Crystal  Space group  Functional  Bandwidth of hyperbolic dispersion [eV]  Average interband ε₂ between 800 and 2500 nm
DyCo2Si2  I4/mmm  r²SCAN  0.00  31
Ca2Pt2Zn3  C2/m  r²SCAN  0.00  39
Y4Ni3Ir  Pmm2  r²SCAN  0.00  28
Mg2PtGa2  C2/m  r²SCAN  0.00  42
LaAuGa2Al  Imm2  r²SCAN  0.00  36
PdCu2Zn8  Imm2  r²SCAN  0.00  42
SrPd5Sb2  Immm  r²SCAN  0.00  30
La4Zn3Ge  P4/mmm  r²SCAN  0.00  41
CaAl  I4/mmm  r²SCAN  0.00  29
Y2NiAuAl6  P4mm  r²SCAN  0.00  32
Ba3Pd2Ag  R-3c  r²SCAN  0.00  17
D019 Mg3Sn  -  r²SCAN  0.00  52
Au2SiSb  R-3m  r²SCAN  0.00  57
CaIrZn3  Cmcm  r²SCAN  0.00  42
Sc2Ni2In  Cmmm  r²SCAN  0.00  32
Cu8Zn3  C2/m  r²SCAN  0.00  7.9
Zr5InBi3  P63/mcm  r²SCAN  0.00  42
SrCu2Al9  I41/amd  r²SCAN  0.00  93
Ca5Pd2Pt  I4/mcm  r²SCAN  0.00  32
Sr2Pd3GaAl4  P-4m2  r²SCAN  0.00  38
Sc3Mg3Rh2  P-62m  r²SCAN  0.00  42
Ta8Rh  I4/mmm  r²SCAN  0.00  53
Zr2WB6  P6/mmm  r²SCAN  0.00  31
Y2Pd4Ga3Ge  P-4m2  r²SCAN  0.00  45
LaMgAu4Sn2  R-3m  r²SCAN  0.00  56
Pt2AuZn4  Cmmm  r²SCAN  0.00  31
SrLaZn10  Pmmm  r²SCAN  0.00  34
ScPd2ZnGa2  P-3m1  r²SCAN  0.00  33
Mg2Ir3In  Cmmm  r²SCAN  0.00  11
Sc2Pt4GaAl  P4/mmm  r²SCAN  0.00  39
Y3Ir3Ga  Cmcm  r²SCAN  0.00  38
La2IrGa7  P-4m2  r²SCAN  0.00  42